{"formula": "Sr₃Sc₂IrO₉", "sg": "P3̄m1, #164", "xc": "r²SCAN", "net moment [μB/atom]": 0.00}